compound, system, theory, remark, result
"substrate-free ZrO₂ film 3 cation layers thick, cut parallel to the (111) plane of the monoclinic P21/c crystal", "in-plane lattice relaxed, with areas as cut, bare", HSE06 on r²SCAN+rVV10 geometries, not checked against measurements; the k-mesh can miss a band edge, "mean IE of the two faces 7.92 eV; depth of the conduction band minimum below the vacuum level, averaged over both faces 2.44 eV; calculated electronic band gap (counting any surface states) 5.48 eV"
"substrate-free HfO₂ film 8 cation layers thick, cut parallel to the (-101) plane of the monoclinic P21/c crystal", bare, HSE06 on r²SCAN+rVV10 geometries, this method missed its lab check; the k-mesh can miss a band edge, "IP (bulk VBM, average of both sides) 7.74 eV"